compound & space group & theory & bulk modulus [GPa] \\
\hline
Li$_3$Ba$_3$Lu$_2$ScO$_9$ & C222$_1$, no. 20 & r2SCAN+rVV10 & 113 \\